Calculated properties

We ran r²SCAN on O interstitial near the interface between Al₂O₃ and As-terminated In₀.₅Ga₀.₅As(001) (8.6 Å into the In0.5Ga0.5As from interface 1, the upper As-terminated (001) face of In0.5Ga0.5As against Al2O3, bonded to 1 As + 1 Ga at charge 0, bonded to 2 Ga + 2 In at charge -2) (remark: one site in one model; one charge is only metastable; its depth differs with its charge; the same calculation in HSE06 missed its lab check) and found that its thermodynamic charge transition level ε(0/-2) referenced to the In₀.₅Ga₀.₅As valence band maximum is 0.78 eV.